Simulation summary

## As1 Mg2 P1 Sr1 [P3m1]
vdW-DF3-opt1 results
theoretical minimum direct energy gap: 1.893 eV

## AlBNSb [Pmm2]
HSE06 results
near-Fermi-level density of states (DOS, window half-width ≈ 0.2 eV): 0.195 states/eV per atom
average vF: 8.598 10⁵ m/s

## Y2O2Se [I4/mmm]
HSE06 results
mean atomic volume: 17.6 Å3/atom

## Cs2SN2 [R-3m]
DD-r²SCANH results
theoretical band gap Eg: 2.44 eV

## As4 Be1 Ge2 Zn1 [I-4]
HSE06 results
theoretical band gap Eg: 1.29 eV

## Bi1 Ge2 Nb1 O6 [R3]
r²SCAN+rVV10 results
electron effective mass: 1.97 m0

## Ga7P2Bi4Sb [R3m]
SG4 results
near-Fermi-level density of states (DOS, window half-width ≈ 0.4 eV): 0.113 states/eV per atom

## Au1 Pd1 S4 V2 [P-3m1]
HSE06 results
remark: doubtful: it includes the strain energy of another functional's geometry
formation energy per atom: -0.84 eV/atom